According to r²SCAN+rVV10, Er1 F3 O3 Rb2 Se1 (space group R3m) (remark: 4f moments left out) has a net magnetic moment μ of 0.0 μB/atom.

At the r²SCAN+rVV10 level, AlSb (space group Cm) shows an enthalpy of formation of -0.1 eV per atom. As measured, AlSb (F-43m) has a formation enthalpy of -50.2 kJ/mol.

At the HSEsol level, Ba1 Bi1 Hf1 S6 Sc1 (space group Pc) (remark: without LO-TO splitting) shows a maximum zone-center phonon frequency (no LO-TO splitting) of 399 cm^-1.

According to r²SCAN, Cs1 Hf4 Ni4 Te10 Y1 (space group Cm) has an enthalpy of formation of -1.0 eV per atom.

According to r²SCAN+D4, GeAs2Te2Se2 (space group R-3m) has a bulk elastic modulus of 38 GPa.

According to r²SCAN+U, Be4 Cu1 F1 O4 (space group R-3m) (temperature: 300, grain: 20) has a κ$_{ph}$ ∥ c (300 K, BTE, r2SCAN with Hubbard U) of 41.00 W/mK.

According to r²SCAN+rVV10, K1 Rh1 Se2 (space group R-3m) has an enthalpy of formation of -0.9 eV per atom.

At the r²SCAN level, Ba1 Cu9 Zn4 (space group I4/mcm) shows a bulk elastic modulus of 101 GPa.

At the r²SCAN+rVV10 level, Ge1 Te2 Tl1 (space group Pbam) shows a volume of 34 Å³ per atom.

At the r²SCAN level, B2 Nb1 Tc1 (space group Amm2) shows a volume of 11 Å³ per atom.

According to r²SCAN, C2 Hf1 Ta1 (space group R-3m) has an electrical resistivity at 300 K of 16 μΩ·cm.

At the r²SCAN level, Sc2Mg4N (space group P-3m1) shows a volume of 20 Å³ per atom.

According to r²SCAN, Cu4 Si1 Ti1 (space group Cmcm) has a G of 63 GPa and a Young's modulus (Y) of 167 GPa.

At the r²SCAN level, Ba1 K1 Nb1 O6 Ti1 (space group Pm) shows a static k value of 57.

According to r²SCAN, C3 Nb2 Ti1 (space group P-3m1) has a bulk elastic modulus of 295 GPa.

At the r²SCAN+U level, Cu3 O4 (space group P2$_1$/c) shows a G of 54 GPa and a Young's modulus (Y) of 137 GPa.